Computed values

At the optB88-vdW//r2SCAN+rVV10 level, the reaction RuO4 → RuO3* + O* at a full inhibitor layer of methanesulfonic acid (bound by MeSO3H → CH3SO3* + ½ H2; 5.7 per nm²) on bare Ru(0001) (1.57 nm² cell) (remark: not checked against measurements; includes a rearrangement of the surface; the inhibitors move aside, over an unknown barrier) shows a ΔE_rxn (separated reactants → adsorbed products) of -1.78 eV.
According to rev-vdW-DF2, the bond scission of adsorbed SiBr(CH3)3 that gives Si(CH3)3* and Br* on molybdenum (110) (remark: not checked against measurements) has a ΔE of reaction with adsorbates at infinite separation of -1.74 eV.
At the HSE06-D3(BJ)//r2SCAN+rVV10 level, the reaction [C4H9O3P]H* + Hf(NMe2)4 → [C4H9O3P]Hf(NMe2)3* + HNMe2 (Hf(NMe2)4 = tetrakis(dimethylamido)hafnium) at a full inhibitor layer of butylphosphonic acid (bound by BuPO3H2 + OH* → PC4H10O3* + H2O; 3.4 per nm²), less one molecule per cell, on amorphous SiO2 surface with an OH density of 4.1 nm⁻² (supercell area of 1.45 nm²) (remark: not checked against measurements; a chelated product may be lower; one patch of a glass that a learned potential made; the slab has a lower form) shows a ΔE_rxn (separated reactants → adsorbed products) of -2.93 eV and a ΔE_rxn (separated reactants → separated products) of -2.14 eV.
According to r2SCAN+rVV10//rev-vdW-DF2, the fragmentation of surface-bound CH2NH into surface-bound CH2 and NH on the Si-terminated (021) plane of C49-type TiSi2 (a shortest, b longest) (remark: not checked against measurements; the surface itself rearranges) has a ΔE of reaction with adsorbates at infinite separation of -0.78 eV.